Calculations on In3SbS2 in Cmc21 with r²SCAN+rVV10 yield a mass per unit volume of 4.48 g/cm³, a ΔE vs. competing phases of 177 meV/atom and a cohesive energy (E_coh) of 3.16 eV atom⁻¹.

Measurements on Th2Ag (I4/mcm) find a band gap of 0 eV (a metal, no gap). Calculations on Th2Ag in I4/mcm with r²SCAN+rVV10 yield a computed electronic band gap of 0.00 eV.

With r2SCAN meta-GGA, we obtain for the (011̄2) surface plane of In₂Ti₅C₃ in #166 a work function of 3.99 eV.

With r2SCAN meta-GGA, we obtain for Al₁₅Mg₈CuO₃₂ in #166 (remark: the magnetic order is undecided) a maximum on-site magnetic moment of 1.03 Bohr magnetons, a magnetic polarization J of 0.04 T and a magnetic energy difference ΔE = E_other − EFM (lowest-energy other order) of 0.0 meV per magnetic atom.

Calculations on Pd₃MnO₆ in #65 with r²SCAN+U yield a bulk modulus K of 198 GPa.

Calculations on the (031) surface plane of SnCu₂Te₃ in #44 with r²SCAN+rVV10 yield a surface energy per unit area of 0.44 J/m^2.

Calculations on Sr4Mg4Co3Sn(PO4)8 in P1 with r²SCANh yield a computed fundamental gap including spin–orbit effects of 2.91 eV, a mass per unit volume of 3.99 g/cm³ and a ΔE vs. competing phases of 44 meV/atom.

With r2SCAN meta-GGA, we obtain for Ir₂Ti₆CuSr₇O₂₄ in #8 a bulk modulus K of 170 GPa.

Calculations on the (001) surface plane of MoMnTeO₆ in #18 with r²SCAN+U+rVV10 yield an ionization potential (IP) of 7.26 eV.

Calculations on In₃CuZr₅ in #189 with r2SCAN meta-GGA yield a ΔHf of -0.33 eV atom⁻¹.

Calculations on PdY₁₁F₃₆ in #1 with r2SCAN meta-GGA yield a maximum on-site magnetic moment of 1.77 Bohr magnetons, a magnetic polarization J of 0.00 T and a magnetic energy difference ΔE = E_other − EFM (lowest-energy other order) of -1 meV per magnetic atom.

Calculations on the (114) surface plane of Cu₂Pd₅Sb in #139 with RPBE yield a RPBE Ead(CO) of -1.26 eV.

With r2SCAN meta-GGA, we obtain for Al₄Co₃ in #166 a mass per unit volume of 5.32 g/cm³, a ΔE vs. competing phases of 100 meV/atom, a cohesive energy (E_coh) of 4.47 eV atom⁻¹ and a DOS at EF of 0.63 per eV per atom.

Calculations on chalcopyrite MgSiAs₂ in #122 with G0W0@r²SCAN yield a computed minimum direct gap minus fundamental gap from G0W0, excluding exciton binding of 0.00 eV.

Calculations on ZrBe16Ge15As32 in P-4 with r²SCANh yield a total magnetic moment per atom of 0.00 μ_B/atom.

With r2SCAN meta-GGA, we obtain for a neutral O monovacancy in IrBiO₄ in #15 (oxygen chemical potential at its upper limit) an E_form of 2.43 eV.

With RPBE, we obtain for the (310) surface of Ni2FeO4 in Fd-3m a RPBE ΔE_ads(*H) of -1.20 eV, a RPBE ΔE_ads(*Cl) of -0.41 eV and a RPBE adsorption energy of H relative to that of Cl of -0.78 eV.

With r2SCAN meta-GGA, we obtain for GaTi4N3 in P63/mmc a mass per unit volume of 5.64 g/cm³, a ΔE vs. competing phases of -19 meV/atom, a cohesive energy (E_coh) of 6.15 eV atom⁻¹ and a DOS at EF of 0.17 per eV per atom.

Calculations on a neutral Ca monovacancy in Zn₄Ag₈Ca in #139 (calcium chemical potential at its upper limit) with r2SCAN meta-GGA yield an E_form of 2.86 eV.

With r2SCAN meta-GGA, we obtain for the (112̄0) surface plane of YCa₂SbO₆ in #148 an ionization potential (IP) of 5.87 eV.

Calculations on MnZn₇Mg₂₄Te₃₂ in #215 with r²SCAN+rVV10 yield a ΔHf of -0.89 eV atom⁻¹.

Calculations on IrDyGe in #62 with r2SCAN meta-GGA (remark: 4f moments left out) yield a total magnetic moment per atom of 0.00 μ_B/atom.

Calculations on Bi7TiV8O32 in P1 with HSE06 hybrid DFT yield a computed electronic band gap of 1.72 eV.

Calculations on the (312̄) surface plane of AuPd₄B in #12 with r2SCAN meta-GGA (remark: on (31−2), next to Pd) yield an energy barrier for H₂S dissociation from the molecularly adsorbed state (r²SCAN) of 0.23 eV, a H₂S dissociation TS energy (r2SCAN) of -0.486 eV and an EFS(H₂S dissociation, adjacent fragments, r²SCAN) of -1.36 eV.

With r²SCAN+rVV10, we obtain for Th₅PSe₄ in #139 a total magnetic moment per atom of 0.00 μ_B/atom.

Calculations on the (001) surface plane of AuBa in #62 with RPBE (remark: relaxed again to a volume 8% larger than its try's) yield a RPBE ΔE_ads(*N) of 0.38 eV.

With r²SCAN+D4, we obtain for the (0001) surface plane of NbTe₂ in #194 a work function of 5.13 eV.

With r²SCAN+rVV10, we obtain for La4AuTe3 in Cmmm a bulk modulus K of 59 GPa.

With r2SCAN meta-GGA, we obtain for the (213̄1) surface plane of MnV₃Ta₂ in #166 (spin-restricted) a surface energy per unit area of 3.40 J/m^2.

Calculations on CBrF₃ in #36 with r²SCAN+rVV10 yield a ΔHf of -1.44 eV atom⁻¹.

Calculations on Ga2TeS2 in I41md with G0W0@r²SCAN (with r²SCAN's spin-orbit coupling added) yield a computed lowest direct energy gap at the G0W0 level including spin–orbit interaction of 3.48 eV and a computed minimum direct gap minus fundamental gap from G0W0 with spin-orbit coupling of 0.08 eV.

Calculations on a neutral Te monovacancy in Sc₂GeTe₄ in #12 (tellurium chemical potential at its upper limit) with r2SCAN meta-GGA yield an E_form of 2.66 eV.